First-principles data

DFT-LDA predicts that Fe3Co (space group Cmmm) (remark: doubtful: it includes the strain energy of another functional's geometry) has a formation energy of 0.04 eV/atom.
HSE gives ordered Al₀.₅Ga₀.₅N (space group R3̄m, #166) a crystal density of 5.899 g/cc and a mean nearest-neighbour distance of 2.049 Å.
GGA-PBEsol gives CrPt (space group Pmma) (-3% biaxial strain in the (001) plane) a cell volume per atom of 12.7 Å3/atom.
HSE predicts that ordered SrNi₂Mg₁.₅Zn₁.₅ (space group P2/m, #10) (remark: doubtful: it includes the strain energy of another functional's geometry) has a formation energy of -0.13 eV/atom.